When the etch step (*C)2(*CH)CH + HCl(g) → (*C)(*CH)CHCl + *CH (HCl breaking the C-C back bond) on diamond(100)-(2×1):H, one H per dimer carbon atom (simulation cell of 1.01 nm²) is calculated with r²SCAN+rVV10 (remark: this method missed its lab check on barriers), the barrier height ΔE‡ above the adsorbed pre-reaction complex is 3.89 eV, the ΔE$_{TS}$ vs. isolated reactants is 3.75 eV, the activation energy of the reverse reaction is 0.37 eV and the ΔE‡_overall (maximum of E$_{j}$ − E$_{i}$ with state j after state i) is 3.89 eV.